Calculated properties

YScIn2N4 (P4/mmm), biaxially strained by +2.4% in the (001) plane by hybrid DFT (HSE06) => average volume per atom 13.2 Å³/atom
InAlS3 (C2/m) by PET-MAD-S 1.6+D3(BJ) (machine-learned potential) => average volume per atom 23.0 Å³/atom